formula	symmetry	system	method	remark	result
La3Ta2N3O4	I-4m2	-	PW91	doubtful: it includes the strain energy of another functional's geometry	formation energy from the elements -2.4 eV/atom
RuNi3Ge2Si2	Pm	-	GGA-PBEsol	-	mass density 7.733 g/cm^3; average nearest-neighbor distance 2.331 Å; a-axis lattice constant 5.499 Å; length of lattice vector b 3.103 Å; unit cell dimension c 6.024 Å; cell angle beta (conventional cell) 90.51 deg
SnCdSe2	-	sheet	HSE06@PBE	-	computed direct band gap 2.378 eV
TaVO4	Cmmm	on the lattice of TaNbO4	GGA-PBEsol	-	DOS within ~0.2 eV of EF 0.484 states/eV per atom; spin polarization near the Fermi level 81.70 %; largest local magnetic moment (spin contribution) 1.607 Bohr magnetons
Ce2TiO6	P-3m1	-	GGA-PBEsol	doubtful	⟨ε∞⟩ 8.763; n∞ (orientational average) 2.960
InGaAsP	Cm	-1% biaxial strain in the (010) plane	PET-OMat-S (machine-learned potential)	-	energy relative to the unstrained structure 1.916 meV atom⁻¹; average in-plane stress (σxx + σyy)/2 (tensile > 0) -1.235 GPa
Sr3SnTi2O9	P4/mmm	-	r²SCAN	doubtful: it includes the strain energy of another functional's geometry	formation energy from the elements -3.1 eV/atom
CaCr2F8	I422	-	PBE+U	-	formation energy from the elements -3.2 eV/atom